{"formula": "Sr5Ca3N4Se", "sg": "Cm", "xc": "r2SCAN+D3(BJ)-ATM", "remark": "doubtful: the cell and its end members may not have kept one structure", "mixing energy relative to Ca8N4Se and Sr8N4Se in the F-43m structure [meV per atom]": -17.73}